compound, system, theory, remark, result
non-polar orthorhombic (Pbcn) HfO2 with Ba on 3.12% of the cation sites and compensating vacancies on 1.56% of the O sites, "clamped to the polar phase's (001) plane at +1% biaxial strain, in its own lowest orientation, one quasi-random Hf31BaO63 cell", r2SCAN+rVV10, -, "Q_Bader(Ba), mean 1.56 e; Q_Bader(Hf), mean 2.74 e; Q_Bader(O), mean -1.37 e"
charge-compensated Ba-doped tetragonal ZrO2 (P42/nmc) with Ba on 3.12% of cation sites and vacancies on 1.56% of O sites, "in-plane lattice fixed to the polar phase's (111) plane at -3% biaxial strain, most stable orientation of this phase, one Zr31BaO63 special quasirandom structure", r2SCAN+rVV10, "the tetragonal cell is distorted, and is tetragonal only on average", "Q_Bader(Ba), mean 1.53 e; Q_Bader(Zr), mean 2.68 e; Q_Bader(O), mean -1.34 e"
charge-compensated Ba-doped tetragonal Hf0.5Zr0.5O2 (P42/nmc) with Ba on 3.12% of cation sites and vacancies on 1.56% of O sites, "in-plane lattice fixed to the polar phase's (001) plane at +3% biaxial strain, most stable orientation of this phase, one Zr16Hf15BaO63 special quasirandom structure", r2SCAN+rVV10, "the tetragonal cell is distorted, and is tetragonal only on average", "Q_Bader(Ba), mean 1.56 e; Q_Bader(Hf), mean 2.72 e; Q_Bader(Zr), mean 2.68 e; Q_Bader(O), mean -1.35 e"
charge-compensated Ba-doped tetragonal Hf0.5Zr0.5O2 (P42/nmc) with Ba on 6.25% of cation sites and vacancies on 3.12% of O sites, "in-plane lattice fixed to the polar phase's (111) plane at +2% biaxial strain, most stable orientation of this phase, one Hf15Zr15Ba2O62 special quasirandom structure", r2SCAN+rVV10, "the tetragonal cell is distorted, and is tetragonal only on average", "Q_Bader(Ba), mean 1.55 e; Q_Bader(Hf), mean 2.72 e; Q_Bader(Zr), mean 2.69 e; Q_Bader(O), mean -1.36 e"
"Hf0.5Zr0.5O2:Ba (Pca2₁, 3.12% cation-site substitution, 1.56% of O sites vacant for charge balance)", "zero external stress, random alloy modelled by one Zr16Hf15BaO63 SQS", r2SCAN+rVV10, -, "Q_Bader(Ba), mean 1.53 e; Q_Bader(Hf), mean 2.73 e; Q_Bader(Zr), mean 2.68 e; Q_Bader(O), mean -1.35 e"